Computed values

Task: estimate the harmonic transition-state theory on r2SCAN+rVV10//rev-vdW-DF2 result for the reaction Rh(EtCp)(cod)* → Rh(cod)* + (EtCp)* on Rh(211) precovered with 1.1 (EtCp) per nm² (1.78 nm² cell, cod: 1,5-cyclooctadiene) (remark: the same calculation in rev-vdW-DF2 missed its lab check on clean surfaces' barriers; the slab's lower magnetic state isn't used; may be too fast, as any rise to the separated fragments isn't counted).
Answer: log10(sr) at 300 °C, with sr the reactive sticking coefficient without blocking by the layer 0.0